First-principles data

Compound; Case; Theory; Remark; ¹⁷⁷Hf Fermi contact hyperfine interaction [MHz]; ¹⁷⁷Hf anisotropic hyperfine parameter b (A∥ = a + 2b) [MHz]
m-hafnium oxide; Y-Al pair (Y(Hf)–Al(Hf)), charge -1, spin 1/2, about C1 symmetry, nucleus: Hf with 7 O at 2.03 to 2.28 Å, 3.71 Å from the atom with the most spin; r²SCAN on HSE06 geometries; "this charge is never the stable one; the isotropic part lacks core polarization"; -6.31; 0.95